AlZn2NaS4 [I-42m] by DFT-r2SCAN → density 3.05 g/cm3, E_compound − E_competing phases 52 meV atom⁻¹, cohesion energy 3.58 eV/atom
Ti2VRu4Si [P4/mmm] by DFT-r2SCAN → density 8.86 g/cm3, E_compound − E_competing phases 33 meV atom⁻¹, cohesion energy 6.23 eV/atom, electronic density of states at the Fermi level N(EF) 0.42 per eV per atom
PdLuTe [F-43m] by DFT-r2SCAN → density 9.61 g/cm3, E_compound − E_competing phases 394 meV atom⁻¹, cohesion energy 4.45 eV/atom, electronic density of states at the Fermi level N(EF) 0.63 per eV per atom
CoCuI3 [P6_3] by r2SCAN+U+rVV10 → density 5.48 g/cm3, E_compound − E_competing phases 114 meV atom⁻¹
Co3Fe2 [Pnma] by DFT-PBE → density 8.40 g/cm3, E_compound − E_competing phases 28 meV atom⁻¹, cohesion energy 5.00 eV/atom, electronic density of states at the Fermi level N(EF) 0.81 per eV per atom
NpVB4 [Cmmm] by DFT-r2SCAN → density 9.04 g/cm3, E_compound − E_competing phases 13 meV atom⁻¹, cohesion energy 6.32 eV/atom, electronic density of states at the Fermi level N(EF) 0.37 per eV per atom
BiCaNa [Pnma] by DFT-r2SCAN → density 4.92 g/cm3, E_compound − E_competing phases -29 meV atom⁻¹, cohesion energy 2.66 eV/atom
Be2MgH6 [P1] by DFT-r2SCAN → density 1.02 g/cm3, cohesion energy 2.72 eV/atom
HgTe [Pm-3n] by DFT-r2SCAN → density 6.13 g/cm3, E_compound − E_competing phases 104 meV atom⁻¹, cohesion energy 1.46 eV/atom, electronic density of states at the Fermi level N(EF) 0.01 per eV per atom [lab value: HgTe (F-43m): density = 8.079 g/cm³ (single crystal, 290 K), cohesive energy = 71.7 kcal/mol]
Fe5Sc3O12 [P1] by DFT-r2SCAN → density 4.71 g/cm3, E_compound − E_competing phases 62 meV atom⁻¹, cohesion energy 5.91 eV/atom
MoCuLiO4 [I-4] by DFT-PBE → density 3.88 g/cm3, E_compound − E_competing phases 51 meV atom⁻¹, cohesion energy 5.11 eV/atom
TaRh3H [Pm-3m] by DFT-r2SCAN → density 13.60 g/cm3, E_compound − E_competing phases 14 meV atom⁻¹, cohesion energy 5.83 eV/atom, electronic density of states at the Fermi level N(EF) 0.57 per eV per atom
Gd4Co3Al5 [R-3m] by DFT-r2SCAN → density 6.97 g/cm3, E_compound − E_competing phases 94 meV atom⁻¹, cohesion energy 4.37 eV/atom, electronic density of states at the Fermi level N(EF) 0.47 per eV per atom
CuYS2 [Pnma] by r2SCAN+D4 → density 4.39 g/cm3, E_compound − E_competing phases 13 meV atom⁻¹
SiH5SBr [Cm] by r2SCAN+rVV10 → density 1.93 g/cm3, E_compound − E_competing phases 77 meV atom⁻¹, cohesion energy 2.85 eV/atom
MgTa2Be3 [P63/mmc] by DFT-r2SCAN → density 8.73 g/cm3, cohesion energy 4.79 eV/atom, electronic density of states at the Fermi level N(EF) 0.50 per eV per atom